A zinc–oxygen divacancy in InGaZnO₄ (space group P2/m, monoclinic) (ordered-cation model, ground-state structure for each q) was studied in hybrid DFT (HSE06) (remark: not checked against measurements), where its Ω_rel for q = +1 with EF at the valence-band maximum equals 1.5 Å^3 and its Ω_rel for q = +1 with EF at the conduction-band minimum equals 5.2 Å^3.